{"formula": "Ge3STe2", "sg": "Cm", "xc": "r2SCAN+rVV10", "remark": "doubtful", "direction-averaged hole mass m_h (harmonic mean) [m0]": 0.213}
{"formula": "monoclinic Mg₂MnIBr₅", "sg": "Cm", "case": "spin polarisation off", "xc": "vdW-DF2", "remark": "doubtful: it includes the strain energy of another functional's geometry", "energy relative to the FM-initialized state [meV per Mn atom]": 2758}
{"formula": "tetragonal MgHg₂Be₂Se₅", "sg": "I-4m2", "xc": "r2SCAN", "ΔE_f [eV per atom]": -0.69}
{"formula": "rhombohedral Ta₂CoAl₃", "sg": "R-3m", "xc": "PBEsol", "D(E) averaged from about 0.2 eV below to about 0.2 eV above E_F [states/eV per atom]": 0.791}
{"formula": "rhombohedral Sn₂GeS₆", "sg": "R-3", "case": "P = 4 GPa", "xc": "r2SCAN+rVV10", "direction-averaged hole mass m_h (harmonic mean) [m0]": 0.612}
{"formula": "trigonal Sn₅Ge₁₀C", "sg": "P3m1", "xc": "r2SCAN", "mean atomic volume [Å^3/atom]": 25.2}
{"formula": "rhombohedral In₂Al₂P₃Sb", "sg": "R3m", "xc": "MACE-MPA-0 (machine-learned potential)", "mean atomic volume [Å^3/atom]": 25.4}
{"formula": "monoclinic Co₂PdPtNi₈", "sg": "C2/m", "xc": "LDA", "D(E) averaged from about 0.4 eV below to about 0.4 eV above E_F [states/eV per atom]": 1.441, "degree of spin polarisation around E_F [%]": -62.96, "highest spin moment of any atom [μB]": 1.709}
{"formula": "monoclinic Au₄Mn₂Li₃", "sg": "C2/m", "xc": "r2SCAN", "computed bandgap [eV]": 0.00}
{"formula": "monoclinic MgZn₂Cl₆", "sg": "C2/m", "case": "ε_biax = -1.5% in the (001) plane", "xc": "rVV10", "computed bandgap [eV]": 3.92}
{"formula": "LaCdIn2Al4", "sg": "P4/mmm", "case": "+3% uniaxial strain along [110]", "xc": "PBEsol", "D(E) averaged from about 0.2 eV below to about 0.2 eV above E_F [states/eV per atom]": 0.374, "strain energy per atom [meV atom⁻¹]": 2.120, "stress along the uniaxial loading direction (positive for tension) [GPa]": 1.017}
{"formula": "NbRu3O8", "sg": "C2/m", "xc": "PBEsol", "D(E) averaged from about 0.4 eV below to about 0.4 eV above E_F [states/eV per atom]": 0.709}
{"formula": "trigonal Ti₆Al₂O", "sg": "P-3m1", "case": "P = 3 GPa", "xc": "PBEsol", "mean atomic volume [Å^3/atom]": 14.4}
{"formula": "rhombohedral Na₃Ag₃As₂", "sg": "R-3m", "case": "uniaxial strain ε = +1.2% along [1-100]", "xc": "HSE06", "unit-cell parameter c [Å]": 20.40, "ρ_calc [g/cm^3]": 4.710, "average nearest-neighbor distance [Å]": 2.776, "minimum first-shell distance around Na [Å]": 2.930, "longest Na bond length in the first coordination shell [Å]": 3.822, "average lateral strain [%]": -0.403}
{"formula": "monoclinic Ba₂Ta₃O₈", "sg": "C2/m", "case": "in the unit cell of Ba₂Ru₃O₈", "xc": "r2SCAN", "D(E) averaged from about 0.4 eV below to about 0.4 eV above E_F [states/eV per atom]": 0.272}
{"formula": "double perovskite Ca₃WO₆", "xc": "LC-ωPBE", "computed E_g^dir [eV]": 10.33, "median ħω of optical transitions [eV]": 15.83}